Compound & Symmetry & Functional & Incompressibility [GPa] \\
\hline
MgAuIn & F-43m & SOGGA & 76 \\
IrPtCuAl & F-43m & MACE-MPA-0 (machine-learned potential) & 223 \\
RbInI2 & C2/c & PET-OMat-S (machine-learned potential) & 7 \\
Ni2AgGa & I4/mmm & PET-OMat-S (machine-learned potential) & 146 \\